amorphous HfO2 with 6.7 OH/nm², reaction O-H* + Hf(NMe2)4 → O-Hf(NMe2)3* + HNMe2 (Hf(NMe2)4 = tetrakis(dimethylamido)hafnium) at a full inhibitor layer of butylphosphonic acid (bound by BuPO3H2 + OH* → PC4H10O3* + H2O; 3.3 per nm²), less one molecule per cell,, 1.19 nm² cell by r2SCAN+rVV10 (remark: one patch of a glass that a learned potential made) -> reacting H-N distance at the transition state 1.33 Å, reacting Hf-O distance at the transition state 3.29 Å, reacting O-H distance at the transition state 1.19 Å, reacting Hf-N distance at the transition state 2.15 Å